* 2H-MoTe2 (space group P63/mmc), C on Mo's site: DD-RSH-CAM (remark: this charge state isn't settled) distance from the C atom to its nearest neighbour, Mo (charge -1) 1.96 Å, displacement of the C atom from the lattice site (charge -1) 2.67 Å, distance from the C atom to its nearest neighbour, Te (charge -2) 2.17 Å, displacement of the C atom from the lattice site (charge -2) 0.87 Å